amorphous HfF4, reaction Hf(acac)2* + F* + Hacac(g) → Hf(acac)3* + HF(g) at a top Hf atom (originally bonded to 6 F), 1.39 nm² cell | HSE06-D3(BJ)//r2SCAN+rVV10 (remark: not checked against measurements; a state may be metastable; crowded by its periodic images; includes a rearrangement of the surface; one site of one small amorphous model) | ΔE$_{rxn}$ for the ligand-uptake step 0.41 eV
hexafluorobutadiene adsorbed on bare β-Ga2O3(010), coverage 0.73 per nm², intact | rev-vdW-DF2//r2SCAN+rVV10 (remark: not checked against measurements; the surface is metastable, as it has a lower form; at best metastable, as a reacted form is lower in r2SCAN+rVV10; a bond of the surface opens) | adsorption energy (negative if bound) -2.35 eV
aqueous GeH(GeH$_{3}$)$_{2}$-SiH$_{3}$ + F⁻ reaction (Ge–Si cleavage, SiGe cluster model), 3 further explicit waters, etchant at 1 mol/L, an alternative to the lowest path found, direct path with no adduct | ωB97M-V/C-PCM//B3LYP-D4 (remark: this method missed its lab check; rough, as a constrained structure stands in for a saddle; ωB97M-V's barriers for Ge and SiGe are far above those from measured etch rates) | maximum Gibbs energy rise from the reactants or any minimum to a later transition state at 25 °C 177.2 kJ mol⁻¹
dissociation of an isolated YH$_{2}$ molecule into YH and H⁻ upon capture of a free electron | CCSD(T)//ωB97X-D3(BJ) (remark: not checked against measurements) | thermochemical threshold E$_{th}$(0 K) 1.75 eV
the aqueous cleavage of the Si-N bond of SiF3-NHSiH3 (a cluster model of silicon nitride) by water (helped by ethylenediamine), 3 further explicit waters, etchant at 1 mol/L, an alternative to the lowest path found, associative path | PBE0-D3(BJ)/SMD//B3LYP-D4 (remark: this method missed its lab check; rough, as a constrained structure stands in for a saddle; ωB97M-V's Si-N barriers are far below those from measured etch rates) | maximum Gibbs energy rise from the reactants or any minimum to a later transition state at 25 °C 51.3 kJ mol⁻¹
CoSi [P2$_{1}$3], chemical (antisite) disorder, long-range order parameter 0.50, where 1 is ordered and 0 random, begun with parallel moments | PBEsol (remark: the lattice partly rebuilt itself on relaxing; a cell changed shape, which a film might not allow; not fully relaxed) | average magnitude of the atomic magnetic moments 0.03 Bohr magnetons | maximum magnitude of the on-site magnetic moment 1.12 Bohr magnetons
Cl adatom on a bare Ir(111) slab, coverage 0.98 per nm² | r2SCAN+rVV10 (remark: this method missed its lab check) | adsorption energy (negative if bound) -3.26 eV | adsorption energy using one-half the total energy of free Cl$_{2}$ as the zero -1.95 eV
α-Al2O3 [R-3c], Cl on O's site, charge +1, no free-carrier scattering, averaged over directions | r2SCAN + T-matrix and Boltzmann transport (remark: this method missed its lab check on dopants that give free carriers; the defect's scattering is probably a little low) | defect concentration for a 10% reduction in lattice thermal conductivity at 300 K 6.4e+19 cm^-3
borophosphosilicate glass with a 3:2:14 molar ratio of boron to phosphorus to silicon (model composition Si$_{28}$B$_{6}$P$_{4}$O$_{75}$), reaction Si-O + H2O → Si-OH + H-O of one molecule with one Si-O bond, at one 1.62 Å bond picked for a low transition state, with the attacked Si bonded to 4 O, and the leaving O to 2 Si at an angle of 133° to the bond | rev-vdW-DF2 on r2SCAN+rVV10 geometries (remark: the same calculation in r2SCAN+rVV10 missed its lab check on reaction energies; the glass is a bond-switching model) | E(product) − E(empty glass) − E(free molecule) -0.54 eV
otherwise H-terminated Si(110), reaction SiH2CH3* + H* → SiH2* + CH4(g) (elimination from an adsorbed fragment; the group's CH3 leaves with the other site's H) at two bonded surface atoms (Si-SiH2CH3 and Si-H), 1.25 nm² cell | transition-state theory on RPBE//r2SCAN+rVV10 (remark: not checked against measurements) | log₁₀[k(400 °C)/s⁻¹] for the barrier-crossing step -6.5 | log₁₀[k(600 °C)/s⁻¹] for the barrier-crossing step -1.9 | log₁₀[k(800 °C)/s⁻¹] for the barrier-crossing step 1.0 | log₁₀[k(1000 °C)/s⁻¹] for the barrier-crossing step 3.0
the product complex of the gas-phase abstraction MoBr4 + H → MoBr3 + HBr, quartet | ωB97M-V//ωB97X-D3(BJ) (remark: not checked against measurements) | ΔH_298 with respect to the isolated reactants -116.3 kJ mol⁻¹
S-site Sn in free-standing 2H-MoS$_{2}$ single layer | rev-vdW-DF2 (remark: not checked against measurements) | formation energy when neutral (from α-Sn and α-S) 2.80 eV
2-atom Fe cluster on the bare TiN(100) surface, lowest form found, unreacted with the surface | RPBE (remark: the same calculation in r2SCAN+rVV10 missed its lab check) | energy released per atom when isolated adatoms aggregate into the cluster (positive if exothermic) 0.53 eV | dissociation energy for loss of one atom as an isolated adatom 1.06 eV | ΔE per atom relative to bulk metal 1.88 eV | per-atom atomization energy of the supported cluster, to free atoms and the bare surface 2.39 eV
Co(0001) with a terrace F density of 4.8 per nm², etch step *CoF + *F → CoF2(g) (the Co is an adatom, and takes F from the terrace), 0.84 nm² cell | r2SCAN+rVV10 (remark: not checked against measurements) | activation barrier from the start of the path 0.48 eV | reverse activation energy from the adsorbed products 0.30 eV
orthorhombic Pca2_1 Hf$_{0.5}$Zr$_{0.5}$O$_{2}$ doped with Si on 6.25% of the cation sites, with uncompensated vacancies on 3.12% of the O sites, stress-free, one quasi-random Hf15Zr15Si2O62 cell, single domain, axis 1 the long one and 3 along the polarization as counted from fluorite | r2SCAN (remark: not checked against measurements; the polar phase is strongly distorted) | elastic stiffness constant C$_{11}$ 277 GPa | elastic stiffness constant C$_{22}$ 367 GPa | elastic stiffness constant C$_{33}$ 369 GPa | elastic stiffness constant C$_{23}$ 121 GPa | elastic stiffness constant C$_{13}$ 78 GPa | elastic stiffness constant C$_{12}$ 111 GPa
Ag [Fm-3m], free-standing 1.03 nm diameter [110] nanowire, 14 atoms per repeat, 300 K, current along the wire | PBEsol + non-self-consistent spin-orbit coupling on rescaled r2SCAN geometries (remark: not checked against measurements) | ballistic conductance G$_{b}$ 9.96 G₀ | area-specific ballistic conductance G$_{bal}$/A 0.950 ×10¹⁵ S/m² | per-area ballistic conductance ratio (G/A)/(G/A)_bulk 1.03 | σ/σ$_{bulk}$ (same constant τ) 0.973
P-doped silica glass (PSG, atomic P/Si = 1/8, Si$_{32}$P$_{4}$O$_{74}$ supercell), one Cl2 molecule, at one cell's bottleneck, in a ring of 8 Si, 1 P and 9 O atoms, centred 2.17 Å from the nearest atom of the undisturbed glass, closest contact Cl to O 2.72 Å | transition-state theory on r2SCAN+rVV10 (remark: not checked against measurements; the glass is a bond-switching model; uncertain by an order of magnitude or more; a real film may be far more permeable) | log10 permeability coefficient (mol m⁻¹ s⁻¹ Pa⁻¹) for that cell at 25 °C, dilute gas -36.2 | log10 permeability coefficient (mol m⁻¹ s⁻¹ Pa⁻¹) for that cell at 200 °C, dilute gas -28.8 | log10 permeability coefficient (mol m⁻¹ s⁻¹ Pa⁻¹) for that cell at 400 °C, dilute gas -24.9 | log10 permeability coefficient (mol m⁻¹ s⁻¹ Pa⁻¹) for that cell at 900 °C, dilute gas -20.9
free pair of neutral scandium and tungsten atoms, lowest electronic state found, relative to the separate atoms | scalar-relativistic CCSD(T) (remark: not checked against measurements; lacks spin-orbit coupling, which matters here; less sure, as one determinant describes the pair poorly) | interaction energy at a separation of 1.8 Å 0.185 eV | interaction energy at a separation of 2 Å -1.190 eV
low-density a-InGaZnO$_{4}$ model with ρ = 4.75 g·cm⁻³, O atom (bonded to 2 Ga and 1 Zn; 3.34 Å from the defect) at interstitial H (charge -1; as a hydroxyl; nearest metals Ga at 2.4 Å, Zn at 2.7 Å, In at 2.7 Å, In at 2.9 Å and Ga at 2.9 Å) | r2SCAN (remark: such values missed their lab check; a learned potential made the glass; it may ionize in a larger cell; metals trap two of the electrons, and in HSE06 such forms are almost never as stable as charge +1) | ¹⁷O quadrupole coupling constant (C_Q) 4.95 MHz | asymmetry η$_{Q}$ of the quadrupole coupling tensor 0.40
the aqueous conversion of [MoO2(C2H3O2)(C2H4O2)(OH)(H2O)] (distorted octahedral, singlet, ligand bound by 2 carboxyl O, protonated at carboxyl O) to [MoO2(C2H3O2)2] (octahedral, singlet, ligand bound by 4 carboxyl O), balanced by liquid water; ligand, in any protonation state: acetate | LC-ωPBE-D3(BJ)/SMD//B3LYP-D4 with no outer waters (remark: not checked against measurements) | standard Gibbs free energy change at 25 °C 3.3 kJ mol⁻¹
clean W(110), reaction HfCp(NMe2)3 → Hf(C5H5)(NMe2)2* + NMe2* (HfCp(NMe2)3 = (cyclopentadienyl)tris(dimethylamido)hafnium) at a full inhibitor layer of ethanethiol (bound by EtSH → C2H5S* + ½ H2; 6.1 per nm²), less one molecule per cell,, 1.48 nm² cell, gas at 10 Pa | transition-state theory on optB88-vdW//r2SCAN+rVV10 (remark: not checked against measurements; from a constrained structure, not a true saddle; the inhibitors move aside, over an unknown barrier; with estimated vibrations) | log10 of the surface reaction rate constant relative to the adsorbed state, k in s⁻¹, T = 250 °C -23.5
Bi(OtBu)3 adsorbed on α-cristobalite SiO2(101) with 4.9 single silanols per nm², coverage 0.61 per nm², intact | r2SCAN+rVV10 | surface deformation energy 0.42 eV | deformation energy of the adsorbate 0.13 eV | interaction energy between the deformed adsorbate and the deformed surface -2.20 eV | nonlocal dispersion contribution to the adsorption energy -0.70 eV
isolated SnO$_{2}$(100) slab of 6 cation planes built from the α-PbO$_{2}$-like Pbcn phase, indexed on a 4.7 × 5.7 × 5.2 Å cell, bare | r2SCAN+rVV10 (remark: not checked against measurements; the k-mesh can miss a band edge) | E$_{vac}$ − E$_{CBM}$(bulk) averaged over both faces 6.83 eV
interstitial O$_{2}$ molecule in amorphous In-Ga-Zn oxide (In:Ga:Zn = 2:1:3), at a site beside a void where it rests at charge 0 as a triplet O2 molecule, with O bonded to Zn at 2.15 Å, and O bonded to no metal | DD-PBE0 (remark: a learned potential made the glass; not checked against measurements, and a related check on crystals missed; one site in one model) | E$_{CBM}$ - E(2-/0) 0.68 eV | E$_{CBM}$ - E(-/0) 1.05 eV | E$_{CBM}$ - E(2-/-) 0.31 eV